First-principles data

Crystal & Case & Method & Remark & Result \\
\hline
amorphous In-Ga-Zn oxide (In:Ga:Zn = 3:1:1) & O atom (bonded to 1 In, 1 Ga and 2 Zn; 3.59 Å from the defect) at an O vacancy (charge +2; the missing O was bonded to 2 In and 1 Zn; nearest metals In at 2.6 Å, In at 2.6 Å, Zn at 2.9 Å, Ga at 3.1 Å and In at 3.5 Å) & LAK on r²SCAN geometries & such values missed their lab check; a learned potential made the glass; includes a lasting rearrangement of the glass; the sign means little, as η is near 1 & oxygen-17 quadrupolar coupling C_Q -1.74 MHz \\
an O vacancy near the interface of amorphous SiO2 on amorphous InGaZnO4 (model 2) & 4.4 Å into the amorphous SiO2 from interface 2, at a site bonded to 2 Si & DFT-HSE06 & one site in one model; this method missed its lab check; includes rebonding & ΔQ between the relaxed geometries of charge states +2 and 0 16.8 amu^½ Å \\